First-principles data

1. HfMo (Pm-3m, #221): GGA-PBE density ρ 12.40 g/cm³, energy above the convex hull of competing phases 164 meV atom⁻¹, cohesive energy per atom 6.32 eV atom⁻¹, density of states at the Fermi level 1.92 per eV per atom
2. Ca3Bi6Te2Cl8 (C2/m, #12), without spin polarization: r2SCAN+rVV10 density ρ 5.31 g/cm³, cohesive energy per atom 3.48 eV atom⁻¹